DFT results

Formula	Theory	Remark	Upper-limit estimate of log10(k∞ / s⁻¹) at T = 200 °C	Upper-limit estimate of log10(k∞ / s⁻¹) at T = 300 °C	Upper-limit estimate of log10(k∞ / s⁻¹) at T = 400 °C
the gas-phase reaction PtMe2(PMe3)2 → PtMe2(PMe3) + PMe3	a collision-limit estimate on ωB97M-V//PBE0-D3(BJ)	not checked against measurements	-0.6	3.0	5.5